Calculated properties

compound & case & method & remark & oxygen-17 quadrupolar coupling C_Q [MHz] & electric-field-gradient (EFG) asymmetry η \\
\hline
amorphous InGaZnO₄ with a low mass density of 4.75 g cm⁻³ & O atom (bonded to 1 In and 2 Ga; 3.08 Å from the defect) at an O vacancy (charge 0; the missing O was bonded to 1 Ga and 2 Zn; nearest metals Ga at 1.5 Å, Zn at 1.7 Å, Zn at 2.8 Å, In at 3.1 Å and Ga at 3.6 Å) & DFT (r2SCAN) & such values missed their lab check; a learned potential made the glass; the sign means little, as η is near 1 & 3.75 & 0.97 \\